Simulation summary

| crystal | case | theory | remark | result |
|---|---|---|---|---|
| Si(100)-(2×1), with one H on each dimer atom | etch step (*Si)2(*SiH)SiH + H2O(g) → (*Si)2SiH(OH) + *SiH2 (H2O breaking the Si-Si dimer bond), 1.18 nm² cell | rev-vdW-DF2//r2SCAN+rVV10 | r2SCAN+rVV10 missed its lab check on barriers | activation barrier (from the adsorbed state) 1.27 eV; transition-state energy (relative to the separated reactants) 1.06 eV; reverse barrier 1.77 eV; overall barrier (largest rise from any state to a later one) 1.27 eV |
| TiN(111) with a full monolayer of O at the next-layer N lattice sites and 1/3 ML H bonded to O | reaction O-H* + Hf(NO3)4 → O-Hf(NO3)3* + HNO3, A = 0.93 nm² per cell | rev-vdW-DF2//r2SCAN+rVV10 | r2SCAN+rVV10 missed its lab check on barriers; a lower path may exist; includes a rearrangement of the surface | activation barrier (from the adsorbed state) 1.18 eV |
| bare (0001) face of cobalt | reaction HfCp(NMe2)3 → Hf(NMe2)3* + C5H5* (HfCp(NMe2)3 = (cyclopentadienyl)tris(dimethylamido)hafnium), A = 0.84 nm² per cell | r2SCAN+rVV10 | this method missed its lab check on barriers; crowded by its periodic images; from a constrained structure, not a true saddle | activation barrier (from the adsorbed state) 1.07 eV |
| Ru(0001) surface, no adsorbates or surface termination groups | reaction Pt(MeCp)Me3 → Pt(MeCp)Me2* + Me* (dissociative adsorption), A = 1.01 nm² per surface cell | rev-vdW-DF2//r2SCAN+rVV10 | r2SCAN+rVV10 missed its lab check on barriers; a barrierless path may exist; a lower path may exist; the path was followed in a higher electronic state | activation barrier (from the adsorbed state) 0.33 eV; transition-state energy (relative to the separated reactants) -0.57 eV; reverse barrier 0.25 eV; overall barrier (largest rise from any state to a later one) 0.33 eV |